Computed values

Task: estimate the r²SCAN result for In<sub>4</sub>AlPAs<sub>4</sub>(1 0 0) surface [I-4m2] (6.3-Å-thick slab).
Answer: electron affinity (EA) 4.56 eV

Task: estimate the HSE result for Ga<sub>3</sub>AlAs<sub>2</sub>Sb<sub>2</sub>(0 1 0) surface [Cm] (8.4-Å-thick slab).
Answer: electron affinity (EA) 3.77 eV

Q: What does HISS+SOC give for the (110) surface of LiBaGaP2 [C2/m] (7.6 Å film)?
A: The electron affinity (EA) is 2.77 eV.

Task: estimate the rVV10 result for a two-dimensional (2D) nanosheet of Bi<sub>2</sub>In<sub>3</sub>SbTe<sub>9</sub> [Cm] (2 layers thick).
Answer: electron affinity (EA) 5.23 eV